Simulation summary

We ran PBEsol on KNaTl2Si2 [#99] and found that its Voigt–Reuss–Hill shear modulus is 8.73 GPa, its E_VRH is 23.67 GPa, its elastic constant C11 is 39.75 GPa, its elastic constant C12 is 32.90 GPa, its elastic constant C13 is 16.81 GPa and its elastic constant C33 is 38.25 GPa.

We ran PET-MAD-S 1.6 (machine-learned potential) on Hg4ZnS4Te [#44] (remark: without LO-TO splitting) and found that its maximum zone-center phonon frequency (no LO-TO splitting) is 271 cm⁻¹.

When Be2Si2Bi3Sb [#5] is calculated with HSE06, the calculated minimum direct band gap is 1.084 eV.

We ran MS2 on ScNb2B6 [#191] and found that its density of states within about 0.2 eV of the Fermi energy is 0.219 states/eV per atom.

We ran r²SCAN+D3(BJ) on Ti3Zn2In [#65] and found that its cell volume per atom is 16.3 Å^3/atom.

When RbCdInF6 [P312] is calculated with r²SCAN, the cell volume per atom is 19.2 Å^3/atom.

When HfMoGe [#62] is calculated with WC, the density of states within about 0.4 eV of the Fermi energy is 0.469 states/eV per atom.

When Ti3VC2N2 [P4mm] is calculated with PBEsol, the cell volume per atom is 9.3 Å^3/atom.

When Zr3Mo3N4 [#155] is calculated with PET-OMAD-S (machine-learned potential), the bulk modulus B is 239 GPa.

When RuNi4Al5 [#123] is calculated with r²SCAN, the density of states within about 0.2 eV of the Fermi energy is 0.459 states/eV per atom.

When ZnTeO4 [#13] is calculated with HSE06, the lowest zone-center optical phonon frequency (negative if imaginary) is 103.2 cm⁻¹.

We ran PBEsol on BaCdOPo [#186] ((10-10) biaxial strain, ε = +1.5%) (remark: doubtful) and found that its static k value is 14.8.

When Na2BeGeSe3S [#1] ((001) biaxial strain, ε = -1.5%) is calculated with HSE06, the calculated bandgap is 3.21 eV.

When ordered Ga0.5Al0.5N [#59] (under biaxial strain of -3% in the (100) plane, other dimensions fixed) is calculated with PET-OMat-S+D3(BJ) (machine-learned potential), the strain energy E_s is 35.21 meV/atom and the mean in-plane stress σ_∥ (positive = tensile) is -21.95 GPa.

We ran HSE06+D3(BJ) on TiWS2Se2 [#164] (external pressure of 6 GPa) and found that its calculated bandgap is 0.00 eV.

We ran r²SCAN on Zr4PdAg3 [#123] and found that its formation energy is -0.14 eV atom⁻¹.

We ran PBEsol on Sr2IrRuFe2Ge4 [#21] and found that its cell volume per atom is 18.0 Å^3/atom.

When Sc2PdRh [P4/mmm] is calculated with r²SCAN, the density is 7.220 g/cm3, the mean distance to the closest neighbouring atom is 2.803 angstrom, the a is 3.189 angstrom, the unit-cell edge length c is 6.765 angstrom and the average distance from the Rh site to its 8 nearest neighbors is 2.786 angstrom.

When SrCu2Al9 [P6/mmm] is calculated with r²SCAN, the density is 3.487 g/cm3, the mean distance to the closest neighbouring atom is 2.559 angstrom, the a is 8.017 angstrom, the unit-cell edge length c is 3.915 angstrom and the average distance from the Cu site to its 9 nearest neighbors is 2.509 angstrom.

When Al3N2P [#156] is calculated with HSE06, the cell volume per atom is 13.2 Å^3/atom.

We ran HSE06 on Ti3Au [P4/mmm] (-1% biaxial strain in the (001) plane) and found that its lowest zone-center optical phonon frequency (negative if imaginary) is 105.0 cm⁻¹.

We ran TPSS on Ta4C3Si [#25] and found that its cell volume per atom is 13.0 Å^3/atom.

We ran PBEsol on Mg2TiO4 [#164] and found that its formation energy is -2.85 eV atom⁻¹. When Mg2TiO4 (Fd-3m) is measured, the formation enthalpy is -2164 kJ/mol, or -3.2046 eV/atom (298 K).

When Al2O3 [#194] is calculated with r²SCAN+D3(BJ), the formation energy is -3.25 eV atom⁻¹. Experiment gives Al2O3 (corundum, R-3c) a formation enthalpy of -1675.7 kJ/mol (single crystal, 298.15 K, combustion calorimetry).